Calculated properties

| formula | system | theory | remark | result |
|---|---|---|---|---|
| aqueous-phase ligand substitution step [MoO4]²⁻ + H4SiO4 ⇄ [MoO3(H2SiO4)]²⁻ + H2O | ligand, in any protonation state: silicate | DLPNO-CCSD(T)/CBS//B3LYP-D4 plus ωB97M-V/SMD solvation with no outer waters | not checked against measurements, and ωB97M-V/SMD's mean absolute error on binding constants is 8.1 log units | logarithmic equilibrium constant log K at 25 °C -2.6 |
| the aqueous equilibrium [ReO2F3(HF)] + HF ⇌ [ReOF5(H2O)] | - | ωB97M-V/SMD//B3LYP-D4 with no outer waters | not checked against measurements, and ωB97M-V/SMD's mean absolute error on binding constants is 8.1 log units | logarithmic equilibrium constant log K at 25 °C -14.5; standard Gibbs free energy of reaction at 25 °C 82.8 kJ/mol |
| the aqueous equilibrium [Ta(SO4)(OH)3(H2O)2] + HSO4⁻ + H⁺ ⇌ [Ta(SO4)2(OH)(H2O)3] + H2O | ligand, in any protonation state: sulfate | ωB97M-V/SMD//B3LYP-D4 with 12 explicit outer waters plus a DLPNO-CCSD(T) correction found without them | not checked against measurements, and ωB97M-V/SMD's mean absolute error on binding constants is 1.8 log units | logarithmic equilibrium constant log K at 25 °C -1.1 |
| reaction [MoO2(OH)2(H2O)] + C7H6O3 ⇌ [MoO2(C7H5O3)(OH)(H2O)] + H2O in aqueous solution | ligand, in any protonation state: salicylate | ωB97M-V/SMD//B3LYP-D4 with no outer waters | not checked against measurements, and ωB97M-V/SMD's mean absolute error on binding constants is 8.1 log units | logarithmic equilibrium constant log K at 25 °C 0.3; standard Gibbs free energy of reaction at 25 °C -2.0 kJ/mol |
| reaction [Ta(H3SiO4)(OH)4(H2O)] + H4SiO4 ⇌ [Ta(H3SiO4)2(OH)3(H2O)] + H2O in aqueous solution | ligand, in any protonation state: silicate | LC-ωPBE-D3(BJ)/SMD//B3LYP-D4 with no outer waters | not checked against measurements, and ωB97M-V/SMD's mean absolute error on binding constants is 8.1 log units | logarithmic equilibrium constant log K at 25 °C 2.5 |
| reaction [B(OH)3] + H3PO4 ⇌ [B(H2PO4)(OH)2] + H2O in aqueous solution | ligand, in any protonation state: phosphate | ωB97M-V/SMD//B3LYP-D4 with no outer waters | not checked against measurements, and ωB97M-V/SMD's mean absolute error on binding constants is 8.1 log units | logarithmic equilibrium constant log K at 25 °C -2.5; standard Gibbs free energy of reaction at 25 °C 14.3 kJ/mol |
| reaction of aqueous SiF2(OH)2 with HF to form SiF3(OH)(H2O) | - | DLPNO-CCSD(T)/CBS//B3LYP-D4 plus ωB97M-V/SMD solvation with no outer waters | not checked against measurements, and ωB97M-V/SMD's mean absolute error on binding constants is 8.1 log units | logarithmic equilibrium constant log K at 25 °C 0.7 |
| reaction [Ge(OH)4] + C4H6O6 ⇌ [Ge(C4H4O6)(OH)2(H2O)] + H2O in aqueous solution | ligand, in any protonation state: L-tartrate | ωB97M-V/SMD//B3LYP-D4 with 12 explicit outer waters plus a DLPNO-CCSD(T) correction found without them | not checked against measurements, and ωB97M-V/SMD's mean absolute error on binding constants is 1.8 log units | logarithmic equilibrium constant log K at 25 °C 3.3 |